Computed values

2H-tungsten(IV) selenide, selenium divacancy (VSe–VSe), 2H polytype, at the measured lattice, charge 0, atom: W with 4 Se at 2.53 to 2.54 Å and 2 W at 2.80 Å, 2.3 Å from the defect | r²SCAN ΔSCF (remark: such values missed their lab check, which had only other elements) | core-level W 4f binding-energy shift (relative to the perfect crystal): -0.01 eV | initial-state part of the W 4f shift (relative to the perfect crystal): 0.01 eV | final-state (screening) part of the W 4f shift (relative to the perfect crystal): -0.02 eV
2H-WS2 [P63/mmc], N on S's site next to a vacancy of S, 2H polytype, at the measured lattice, charge -1, atom: W with 1 N at 1.99 Å and 4 S at 2.39 to 2.41 Å, 2.0 Å from the defect | PBEsol ΔSCF on r²SCAN geometries (remark: such values missed their lab check, which had only other elements) | core-level W 4f binding-energy shift (relative to the perfect crystal): -0.50 eV